DFT results

1. triclinic C$_{30}$H$_{36}$Br$_2$N$_2$O$_4$ (P-1), under an applied pressure of 1 GPa: rVV10 (remark: doubtful: the cell isn't fully relaxed) wavenumber of the lowest-lying optical phonon at the Brillouin zone centre (negative if imaginary) 33.00 cm⁻¹
2. tetragonal Fe$_2$CoGe (P4/mmm): rVV10 wavenumber of the lowest-lying optical phonon at the Brillouin zone centre (negative if imaginary) 146.7 cm⁻¹
3. cubic CrIr$_7$ (Fm-3m): PET-OMat-S (machine-learned potential) wavenumber of the lowest-lying optical phonon at the Brillouin zone centre (negative if imaginary) 89.11 cm⁻¹
4. rhombohedral Hf$_2$V$_3$Co (R-3m): MACE-MPA-0 (machine-learned potential) wavenumber of the lowest-lying optical phonon at the Brillouin zone centre (negative if imaginary) 60.96 cm⁻¹
5. rhombohedral Zn$_2$AlBiO$_6$ (R3): MACE-MPA-0 (machine-learned potential) wavenumber of the lowest-lying optical phonon at the Brillouin zone centre (negative if imaginary) 103.9 cm⁻¹
6. tetragonal Pb$_2$AgCuS$_2$F$_2$ (P-4m2): PET-MAD-S 1.6 (machine-learned potential) wavenumber of the lowest-lying optical phonon at the Brillouin zone centre (negative if imaginary) -96.42 cm⁻¹
7. L10 MnPd (P4/mmm): PET-OMat-S (machine-learned potential) (remark: not the ground state) wavenumber of the lowest-lying optical phonon at the Brillouin zone centre (negative if imaginary) 183.8 cm⁻¹
8. tetragonal K$_2$TeCl$_4$I$_2$ (I4/m): r²SCAN wavenumber of the lowest-lying optical phonon at the Brillouin zone centre (negative if imaginary) 29.60 cm⁻¹
9. orthorhombic carbon ditelluride (CTe$_2$) (Cmce), under an applied pressure of 6 GPa: rVV10 wavenumber of the lowest-lying optical phonon at the Brillouin zone centre (negative if imaginary) -45.99 cm⁻¹
10. monoclinic C$_6$Cl$_2$N$_2$S$_4$ (P2$_1$/c), under an applied pressure of 6 GPa: r2SCAN+D3(BJ) wavenumber of the lowest-lying optical phonon at the Brillouin zone centre (negative if imaginary) 42.49 cm⁻¹
11. monoclinic Ca$_2$LaYIn$_4$Si$_4$ (C2/m): MACE-MPA-0 (machine-learned potential) wavenumber of the lowest-lying optical phonon at the Brillouin zone centre (negative if imaginary) 17.47 cm⁻¹
12. tetragonal scandium orthoniobate (ScNbO$_4$) (I4$_1$/amd): SevenNet-l3i5+D3(BJ) (machine-learned potential) wavenumber of the lowest-lying optical phonon at the Brillouin zone centre (negative if imaginary) -75.98 cm⁻¹
13. tetragonal Hf$_2$MnAu$_9$ (P4/mmm): GGA-PBEsol wavenumber of the lowest-lying optical phonon at the Brillouin zone centre (negative if imaginary) 19.03 cm⁻¹
14. Li3AsSe4 (P-43m): GGA-PBEsol wavenumber of the lowest-lying optical phonon at the Brillouin zone centre (negative if imaginary) 57.68 cm⁻¹
15. triclinic C$_{10}$H$_{14}$FeN$_4$O$_{12}$ (P-1): rVV10 wavenumber of the lowest-lying optical phonon at the Brillouin zone centre (negative if imaginary) 64.66 cm⁻¹
16. rhombohedral Sr$_2$AsCl (R-3m): SevenNet-l3i5 (machine-learned potential) wavenumber of the lowest-lying optical phonon at the Brillouin zone centre (negative if imaginary) 69.19 cm⁻¹
17. trigonal HfCr$_3$Al$_2$C$_2$ (P3m1): HSE06 wavenumber of the lowest-lying optical phonon at the Brillouin zone centre (negative if imaginary) 92.61 cm⁻¹
18. tetragonal CoPt$_7$Si$_2$ (I4/mmm): MACE-MPA-0 (machine-learned potential) wavenumber of the lowest-lying optical phonon at the Brillouin zone centre (negative if imaginary) 57.36 cm⁻¹
19. monoclinic Mo$_3$S$_4$Se$_2$ (Cm): GFN1-xTB (tight binding) (remark: doubtful: it relaxed to a cell whose proportions differ from the given one's by over 8%) wavenumber of the lowest-lying optical phonon at the Brillouin zone centre (negative if imaginary) 88.77 cm⁻¹
20. orthorhombic Rh$_3$AgCu$_2$Al$_2$ (Pmmm): GGA-PBEsol wavenumber of the lowest-lying optical phonon at the Brillouin zone centre (negative if imaginary) 82.29 cm⁻¹
21. trigonal Cs$_2$SO$_3$ (P-3m1): GGA-PBEsol wavenumber of the lowest-lying optical phonon at the Brillouin zone centre (negative if imaginary) 33.50 cm⁻¹, direction-averaged optical dielectric constant 2.800, zero-frequency electronic refractive index (directional average) 1.673, n$_e$ − n$_o$ -0.034
22. rhombohedral HfNb$_3$O$_8$ (R-3m): MACE-MPA-0 (machine-learned potential) wavenumber of the lowest-lying optical phonon at the Brillouin zone centre (negative if imaginary) 69.01 cm⁻¹
23. LuZrSbO6 (P312): GGA-PBEsol wavenumber of the lowest-lying optical phonon at the Brillouin zone centre (negative if imaginary) 79.60 cm⁻¹
24. trigonal Fr$_3$HCl$_2$ (P-3m1): HSEsol wavenumber of the lowest-lying optical phonon at the Brillouin zone centre (negative if imaginary) 27.92 cm⁻¹